amorphous Zr₀.₅₄Y₀.₄₆O₁.₆₄N₀.₀₉ was studied in r2SCAN+rVV10 (remark: a learned potential made the glass), where its specific mass equals 5.25 g/cm3. amorphous Ga₂O₃-ZnO (molar ratio 60:40) was studied in r2SCAN+rVV10 (remark: a learned potential made the glass), where its gravimetric density equals 5.183 g/cm3, its Young modulus equals 104.019 GPa, its average coordination number of the cations equals 4.414, its average bond distance equals 1.907 Å and its formation energy E_f equals -1.908 eV per atom. amorphous Zr42Hf24Al18Ta16 oxide was studied in r2SCAN+rVV10 (remark: a learned potential made the glass), where its gravimetric density equals 6.678 g/cm3, its Young modulus equals 139.655 GPa, its average coordination number of the cations equals 6.155, its average bond distance equals 2.064 Å and its formation energy E_f equals -3.493 eV per atom. amorphous Ta₂O₅-Ga₂O₃-ZrO₂ (molar ratio 44.6:20.7:34.7) was studied in r2SCAN+rVV10 (remark: a learned potential made the glass), where its gravimetric density equals 6.744 g/cm3, its Young modulus equals 105.820 GPa, its average coordination number of the cations equals 5.559, its average bond distance equals 1.989 Å and its formation energy E_f equals -2.938 eV per atom. Within r2SCAN+rVV10, amorphous Se₆₁Ge₂₅As₁₄ (remark: a learned potential made the glass) is found to have a specific mass of 4.27 g/cm3. amorphous Si₀.₉₄Al₀.₀₆O₁.₇₄N₀.₁₅ was studied in a learned potential, where its specific mass equals 2.287 g/cm3, its atomic density equals 68.684 atoms/nm³ and its average coordination number of the cations equals 3.992. amorphous Ga₂O₃/In₂O₃-doped SnO₂ (14.8 mol% Ga₂O₃ and 3.6 mol% In₂O₃) was studied in r2SCAN+rVV10 (remark: a learned potential made the glass), where its gravimetric density equals 6.376 g/cm3, its Young modulus equals 134.358 GPa, its average coordination number of the cations equals 5.602, its average bond distance equals 2.039 Å and its formation energy E_f equals -1.805 eV per atom. Within r2SCAN+rVV10, amorphous Te₆₄Se₃₁Ge₅ (remark: a learned potential made the glass) is found to have a specific mass of 5.33 g/cm3. amorphous In₂O₃-SnO₂-HfO₂ (molar ratio 61.3:27.4:11.3) was studied in r2SCAN+rVV10 (remark: a learned potential made the glass), where its specific mass equals 6.97 g/cm3. amorphous TiO₂-Nb₂O₅ (molar ratio 71.8:28.2) was studied in r2SCAN+rVV10 (remark: a learned potential made the glass), where its specific mass equals 4.15 g/cm3. amorphous Te₆₉S₂₅Sb₆ was studied in r2SCAN+rVV10 (remark: a learned potential made the glass), where its gravimetric density equals 5.155 g/cm3, its Young modulus equals 18.202 GPa, its mean coordination number equals 2.253, its average bond distance equals 2.692 Å and its formation energy E_f equals 0.090 eV per atom. amorphous La79Si21 oxynitride with 41% N was studied in r2SCAN+rVV10 (remark: a learned potential made the glass), where its gravimetric density equals 5.829 g/cm3, its Young modulus equals 82.864 GPa, its average coordination number of the cations equals 5.783, its average bond distance equals 2.400 Å and its formation energy E_f equals -2.673 eV per atom.